Computed values

Compound, Symmetry, System, Method, Remark, Result
rhodium silicide (RhSi), "P213, no. 198", "B20 structure, (001)[010] slip system sheared, remaining stresses relaxed", r²SCAN, -, volume strain εV under 15.7% applied shear strain 1.1 %; volume strain εV under 17.5% applied shear strain 1.3 %; volume strain εV under 21% applied shear strain 1.8 %
Na on Ru's site in amorphous Ru70Ta30, -, mean over sites, r²SCAN, a learned potential made the glass, net atomic charge of Na from Bader analysis 0.72 e; atomic volume of Na from Bader analysis 6.5 Å3; on-site magnetic moment of Na 0 μB; separation of the sodium atom from its closest neighbor 2.57 angstrom
c-silicon, -, "In–O complex (In_{Si}–O_{i}), total spin moment of 1 μB in the 0 charge state and 0 μB in the -1 charge state", HSE06, the pair isn't bound at some charges; one vibration describes it poorly; from an extrapolated curve; such values missed their lab check, "S (q = 0, from the q = -1 geometry) 13"
P_C associated with H near the interface of SiO2 on 4H-SiC(11-20), -, "4H-SiC side, 2.1 Å from interface no. 1", HISS, one site in one model; includes a wider rearrangement of the stack; the same calculation in HSE06 missed its lab check, +2/0 trap level above the valence band edge of 4H-SiC 1.29 eV
bare Cu(111), -, "surface Cu atom (bonded to 9 Cu, and to In of the adsorbate; level with the adsorbate-free surface's top heavy atom; one of 3 alike) beside intact adsorbed InCp, coverage 1.14 per nm²", r2SCAN+rVV10, -, shortest Cu–Cu bond length 2.48 angstrom; Cu-Cu bond length (max) 2.57 angstrom; length of the Cu-In bond to the adsorbed species 2.61 angstrom
shorted metal-ferroelectric-metal structure of Pca2_1 Hf0.5Zr0.5O2(111) with Ru(0001) as top and bottom electrodes, -, "6 cation layers thick, ordered cation sublattice, hcp Ru matched to the film's in-plane cell, single-domain model with abrupt interfaces, polarization taken relative to cubic fluorite, Nb-substituted first electrode plane at the top interface, polarization pointing toward that interface", RPBE on r2SCAN+rVV10 geometries, the same calculation in HSE06 missed its lab check; the film became distorted at an interface, electron barrier height for polarization directed away from the interface 1.58 eV; Schottky barrier for electrons ΦBn (P toward the contact) 1.08 eV; Schottky barrier for holes ΦBp (P away from the contact) 2.56 eV; depth of the valence-band maximum below the electrode Fermi level (P toward the interface) 3.05 eV
amorphous In-Ga oxide (In:Ga = 1:2), -, "O atom (bonded to 1 In and 2 Ga; 2.85 Å from the defect) at an O vacancy (charge 0; the missing O was bonded to 1 In and 2 Ga; nearest metals In at 1.7 Å, Ga at 1.8 Å, Ga at 2.8 Å, Ga at 3.1 Å and In at 3.3 Å)", HSE06 on r2SCAN geometries, such values missed their lab check; a learned potential made the glass; includes a lasting rearrangement of the glass, ¹⁷O quadrupolar coupling constant C_Q 5.45 MHz
zinc-blende GaP, F-43m, "Mg on Ga's site next to S on P's site, in its lowest form at each charge", DD-r2SCAN, not checked against measurements, lowest principal value of the force dipole tensor at defect charge q = 0 (positive when it dilates the crystal) 3.4 eV; intermediate eigenvalue of the elastic dipole tensor in charge state 0 (positive for lattice expansion) 4.3 eV; maximum eigenvalue of the elastic dipole tensor Pij for q = 0 (positive = expansive) 4.3 eV
amorphous In-Ga-O with In:Ga = 3:1, -, "O atom (bonded to 2 In and 1 Ga; 3.64 Å from the defect) at an O vacancy (charge +2; the missing O was bonded to 2 In and 1 Ga; nearest metals Ga at 2.1 Å, In at 2.5 Å, In at 2.7 Å, In at 3.1 Å and In at 3.2 Å)", HSE06 on r2SCAN geometries, such values missed their lab check; a learned potential made the glass, ¹⁷O quadrupolar coupling constant C_Q 6.17 MHz
As2Se3 in the amorphous state, -, "reaction Se-Se + HF → Se-F + H-Se of one molecule with one Se-Se bond, single Se–Se bond (2.35 Å) chosen for a low TS energy, attacked Se with 1 Se and 1 As neighbours, leaving Se with 1 Se and 1 As neighbours at an angle of 92° to the bond", PBE0-D3(BJ) on r2SCAN+rVV10 geometries, a learned potential made the glass; the highest of 2 saddles; the attacked bond doesn't fully break; a higher saddle may lie on the way, calculated zone-center band gap of the transition-state supercell 2.13 eV
diamond (carbon), -, "Sr substitutional, q = +1, spin state 2S = 3", PBEsol, "from a small supercell, whose images affect the defect strongly", on-site force constant of Sr along the softest direction 24.1 eV/Å²; on-site force constant of Sr along the intermediate principal axis 33.1 eV/Å²; on-site spring constant k_max of strontium in the direction of greatest stiffness 33.8 eV/Å²
Ga7AlAs8, F-43m, "Rh on Al's site, an ordered alloy", HSE06, a lower state may be missing, highest thermodynamically stable charge state 1 e
Mn substituting for Si at the (111) twin boundary in MnP-type NiSi, -, one solute atom per 1.14 nm², RPBE, not checked against measurements; the cut leaves faces that lie above the crystal's plain ones, "Rice-Wang change in work of separation per solute atom, solute at its most stable site on either fracture surface (negative if embrittling) -0.69 eV"
CNH adsorbed on Si-terminated IrSi(011) (b < a < c) precovered with 15.3 Si nm⁻², -, 1.57 nm² surface supercell, rev-vdW-DF2, the surface itself rearranges; an adsorbed state may be short-lived; the layer is metastable, "d_min(C–Si), adsorbate C to surface Si 1.84 angstrom; d_min(N–Si), adsorbate N to surface Si 1.83 angstrom; r(C–N) within the adsorbate 1.35 angstrom; r(N–H) within the adsorbate 1.03 angstrom"
clean RuO2(110) surface, -, "ordered monolayer of the thiol C12H26S (R-SH → RS* + H*, R = dodecyl, H* on a surface anion), surface density 5.1 molecules per nm², 2 in each cell", optB88-vdW on rev-vdW-DF2 geometries, "not checked against measurements; r2SCAN+rVV10's magnetism here may be an artefact; a packing that reacted further is lower, so the layer may not last; without spin, though the layer may be magnetic", "ΔE_rxn per molecule (vs uncoated surface + gas, negative if favourable) -3.12 eV"
m-HfO2(001) on a-SiO2, -, Si atom (bonded to 4 O at 1.58 to 1.70 Å; 1.8 Å from the defect's centre; 1.1 Å into the amorphous SiO2 from the interface) at an O vacancy (charge +2; 0.6 Å into the amorphous SiO2 from the interface) in a stack, PBEsol ΔSCF on HSE06 geometries, atoms' shifts narrowly missed their lab check; one small model of the interface; atoms move off their sites; the frozen core made Si's shifts 12% too large in test molecules, defect-induced shift in the Si 2p binding energy of the same atom 1.55 eV; initial-state component of the Si 2p CLS vs. the same atom in the defect-free cell 1.51 eV; final-state (screening) contribution to the Si 2p binding energy shift relative to the same atom in the defect-free structure 0.04 eV
InGaZnO4 quenched into the amorphous state at 270 K ps⁻¹, -, "O atom (bonded to 3 In and 1 Zn; 3.85 Å from the defect) at an O vacancy with one H 4.6 Å away (charge +1; as H on metal; the missing O was bonded to 1 In and 3 Zn; the metals nearest to the vacant site are Zn at 1.9 Å, Zn at 2.3 Å, In at 2.6 Å, Zn at 2.9 Å and Ga at 3.2 Å)", LAK on r2SCAN geometries, such values missed their lab check; a learned potential made the glass; includes a lasting rearrangement of the glass, ¹⁷O quadrupolar coupling constant C_Q 1.42 MHz
(001)-oriented polar orthorhombic Hf0.5Zr0.5O2 (space group Pca2_1) between short-circuited nitrogen-terminated TiN(111) electrodes, -, "film of 8 cation layers, ordered alloy, rock-salt TiN strained to the film lattice, abrupt monodomain model, polarization zero in cubic fluorite, O deficit of 1/2 per outermost cation at the top interface, polarization pointing toward the top interface", LDA on r2SCAN+rVV10 geometries, not checked against measurements; an electrode reconstructed, out-of-plane electric field Ez inside the film (negative if antiparallel to P) 1.1 MV/cm
"NiAl (CsCl prototype), Σ5 (210)[001] symmetric tilt GB, Ru on Al site", -, "solute on the Al site 2.1 Å away from the interface plane, boundary area of 0.73 nm² per solute atom", r²SCAN, not checked against measurements, segregation energy relative to a substitutional site in bulk NiAl (negative = favorable segregation) 0.07 eV
zirconium silicate (ZrSiO4), "I41/amd, no. 141", "vacancy on the Si sublattice, total spin moment of 2 μB in the 0 charge state and 1 μB in the -1 charge state", DD-r2SCAN, "the same atoms are lower as another defect; such barriers missed their lab check, and real ones can be far lower", Marcus activation energy for electron capture by the defect in charge state 0 1.64 eV; Marcus activation energy for hole capture by the defect in charge state -1 0.30 eV
substitutional Ag at the Si site 3.4 Å below the Si/Ti-terminated TiSi(210) surface, -, "b shortest, a longest axis (b < c < a)", RPBE on rescaled rev-vdW-DF2 geometries, the same calculation in rev-vdW-DF2 missed its lab check on pure metals, Ag_Si defect formation energy with chemical potentials from solid Ag and solid Si 2.57 eV; E_segr from a like site at 5.0 Å depth to this site (negative if exothermic) 0.11 eV
"Ge dangling bond with mixed back-bonding (two Si, one Ge) near SiO2-covered relaxed Si0.75Ge0.25(001)", -, "0.9 Å into the Si0.75Ge0.25 from interface 1, total charge 0, reaction: Ge• + HF → Ge-F + H", RPBE, "one path at one site in one model; the released atom ends up bonded, not free; the products have a lower arrangement; not checked against measurements", reverse energy barrier 0.73 eV; ΔE = E_final − E_initial 0.51 eV
amorphous Ga-Zn-O with Ga:Zn = 2:1, -, "Ga atom (neighbours O at 1.83, 1.85, 1.88 and 1.93 Å; nearest metal Zn at 2.92 Å; 3.78 Å from the defect) at an O vacancy (charge +1; the missing O was bonded to 3 Ga; nearest metals Ga at 1.6 Å, Ga at 2.1 Å, Ga at 2.2 Å, Ga at 3.1 Å and Zn at 3.3 Å)", HSE06 on r2SCAN geometries, a learned potential made the glass; this form is never the stable one in HSE06, s-orbital spin population in the atom's PAW sphere 0.002 electrons; p spin population ρp inside the atom's PAW sphere 0.004 electrons; d-orbital spin population in the atom's PAW sphere 0.001 electrons
grain-boundary diffusion of H along the (11-24)[1-100] symmetric tilt boundary of hcp Ru, -, -, r²SCAN, this method missed its lab check, "relative energy of substitutional H, referenced to the most stable H state there 1.38 eV; relative energy of interstitial H, referenced to the most stable H state there 0.00 eV"
α-cristobalite SiO2(101) surface with 4.9 single silanol groups/nm², -, "reaction O-Si(OEt)3* + H2 → O-SiH(OEt)2* + EtOH (co-reactant's ligand exchange; following O-H* + Si(OEt)4 → O-Si(OEt)3* + EtOH; the grafted Si is bonded to one O of the surface), 1.63 nm² surface cell", HSE06-D3(BJ)//r2SCAN+rVV10, not checked against measurements, "E_ads before reaction (negative = bound) -0.07 eV; net energy change from isolated reactants to isolated products 1.20 eV; reaction energy ΔE from non-interacting reactants to adsorbed products, desorption not included 0.68 eV; energy cost of releasing the product molecule from the surface into the gas phase 0.52 eV"
OH-terminated anatase TiO2(001) with 4.7 terminal OH groups per nm², -, "reaction O-Ti(OMe)3* + H2O → O-Ti(OH)(OMe)2* + MeOH (co-reactant's ligand exchange; following O-H* + Ti(OMe)4 → O-Ti(OMe)3* + MeOH; the grafted Ti is bonded to one O and one OH of the surface), surface cell area 1.28 nm²", RPBE//r2SCAN+rVV10, r2SCAN+rVV10 missed its lab check on barriers; a higher saddle may lie on the way; the barrier may be largely the molecule's release from another site; the saddle covers only a later part of the step; the saddle covers only part of the step, activation energy of the reverse reaction starting from the adsorbed products 0.01 eV
β-Si3N4(0001) with 6.0 NH2 and 6.0 NH per nm², -, "N atom (in C2H7NSi; bonded to 2 C and Si) of the adsorbed product of the step N-SiH(NMe2)2* + H → N-SiH(NMe2)* + HNMe2 (earlier: SiH(NMe2)3 binds at N-H and loses NMe2 as HNMe2), coverage 0.67 per nm²", HSE06 ΔSCF on r2SCAN+rVV10 geometries, "its lab check passed, but had no case like this; the product may have lower forms", "N 1s binding energy (referenced to the vacuum level of the adsorbate-free surface, calibrated to one measured line) 402.78 eV; EB(N 1s) − EB(substrate N 1s) 2.34 eV"
the gas-phase dissociative electron attachment e⁻ + Ge(hmds)2 → Ge(hmds)⁻ + hmds, -, hmds: bis(trimethylsilyl)amido, ωB97M-V//ωB97X-D3(BJ), not checked against measurements, thermochemical threshold at 0 K 2.82 eV
"wurtzite AlN alloyed with Mg and Si at 8.33% and 8.33% of the cation sites, respectively", -, "(0001) film, 0% biaxial strain, one Al40Mg4Si4N48 SQS, lowest-barrier unconstrained switching path found, 48 f.u.", r2SCAN+rVV10, -, volume per cation site at the transition state 21.17 Å3; c/a at the transition state 1.626; calculated E_gap (at the transition state) 3.85 eV
reaction Sc(MeCp)3* → Sc(MeCp)2* + (MeCp)* on Al/Sc-terminated Al3Sc(111) precovered with 2.5 CH3CH(CH2)CH3 per nm², -, 2.03 nm² surface supercell, harmonic transition-state theory on optB88-vdW//rev-vdW-DF2, "the same calculation in rev-vdW-DF2 missed its lab check on clean surfaces' barriers; the barrier may be too high, as the path starts above the reactants' lowest state; only an estimate, as no saddle converged; may be too fast, as any rise to the separated fragments isn't counted", base-10 logarithm of the forward reaction rate constant in s⁻¹ at 200 °C -1.4; base-10 logarithm of the forward reaction rate constant in s⁻¹ at 300 °C 1.0; base-10 logarithm of the forward reaction rate constant in s⁻¹ at 400 °C 2.7
O vacancy with added NH near the interface of SiO2 on Si(001) (model 2), -, 0.8 Å from interface 1 on the Si side, r²SCAN, one site in one model; not checked against measurements, "passivation reaction energy (negative if exothermic) exchanging atoms with N2 molecules and H2 molecules at a Fermi level at mid-gap of Si -1.59 eV; defect passivation reaction energy from NH3 evolving H2, exothermic negative, EF at midgap of Si -0.60 eV"
SiH2Cl adsorbed on the silicon-terminated (112) face of tetragonal WSi2 already covered with 16.9 fluorine atoms per square nanometer, -, 1.24 nm² surface supercell, rev-vdW-DF2, this method missed its lab check on clean surfaces; the surface itself rearranges; the layer rearranges into a lower form than its reference; the layer has a lower arrangement that the search missed; may include a further rebuilding of the surface, E_f [SiH4(g)/HCl(g)/H2(g) reference] -0.37 eV; change in adsorption energy relative to the clean surface (positive = weaker binding) 1.32 eV